First-principles data

Calculations on In2LaTlCl6 (R3) with B3PW91 yield a theoretical VBM–CBM gap of 4.96 eV.

With HSE06, we obtain for Sn2NiCo6Si2 (P3m1) (lattice fixed to that of Co6NiGe2Si2) a theoretical VBM–CBM gap of 0.00 eV.

Calculations on VMoCr2N4 (P-6m2) (biaxially strained by -2.25% in the (0001) plane, cell otherwise fixed) with HSE06 yield a theoretical VBM–CBM gap of 0.00 eV.

Calculations on SnPt4S7Se3 (P3m1) (at 3 GPa) with HSE06+D3(BJ) yield a theoretical VBM–CBM gap of 0.00 eV.